| Compound | Symmetry | System | Theory | Remark | Isotropic ¹¹⁵In hyperfine coupling a [MHz] | Axial ¹¹⁵In hyperfine coupling b (A∥ = a + 2b) [MHz] |
|---|---|---|---|---|---|---|
| monoclinic IGZO (InGaZnO4) | No. 10 | Zn(Ga) center, Ga and Zn ordered in rows, charge +1, spin 1, about Cs symmetry, nucleus: In with 6 O at 2.15 to 2.23 Å, 4.66 Å from the atom with the most spin | PBEsol on HSE06 geometries | the isotropic part lacks core polarization | -24.5 | 0.41 |
| bixbyite indium oxide | - | O(i) center, charge +1, spin 1/2, about C1 symmetry, nucleus: In with 5 O at 2.07 to 2.20 Å, 2.92 Å from the atom with the most spin | r²SCAN on HSE06 geometries | the isotropic part lacks core polarization | -8.54 | 1.82 |